DFT results

With HSE06 + transition-state theory with r2SCAN prefactors, we obtain for an O vacancy holding one H in amorphous In-Hf-Zn oxide (In:Hf:Zn = 3:1:2) (mean over sites) (remark: a learned potential made the glass; not checked against measurements) a common logarithm of the jump frequency in s⁻¹, lowest-barrier step from H on a metal to a hydroxyl group, charge +1, 100 °C of -4.1, a common logarithm of the jump frequency in s⁻¹, lowest-barrier step from H on a metal to a hydroxyl group, charge +1, 250 °C of 0.9 and a common logarithm of the jump frequency in s⁻¹, lowest-barrier step from H on a metal to a hydroxyl group, charge +1, 400 °C of 3.7.
Calculations on (O2)_i in amorphous In–Ga–Zn–O (In:Ga:Zn = 4:1:1) (mean over sites beside voids) with HSE06 (relaxed in HSE06) + transition-state theory with r2SCAN prefactors (remark: a learned potential made the glass; not checked against measurements; it may sooner change its charge at most sites; a lower hop is often missed; one hop doesn't show how mobile it is) yield a log10 of the lowest-energy-barrier O2 hop rate per second at 100 °C (charge 0) of -11.5, a log10 of the lowest-energy-barrier O2 hop rate per second at 250 °C (charge 0) of -4.7 and a log10 of the lowest-energy-barrier O2 hop rate per second at 400 °C (charge 0) of -1.0.